{"compound": "Hf-Co-Cu-Au compound Hf6Co4Cu5Au", "space_group": "Amm2", "system": "uniaxial strain ∥ [001]: -0.8%", "method": "AM05", "computed band gap [eV]": 0.00}
{"compound": "La2NiSb (lanthanum nickel antimonide)", "space_group": "Pnma", "system": "uniaxial strain ∥ [001]: -2%", "method": "hybrid DFT (HSE06)", "computed band gap [eV]": 0.00}
{"compound": "Zr4N4AtI3", "space_group": "Amm2", "method": "rev-vdW-DF2", "computed band gap [eV]": 0.82}
{"compound": "ordered Si0.125Ge0.875", "space_group": "P-4m2", "method": "rSCAN", "computed band gap [eV]": 0.49}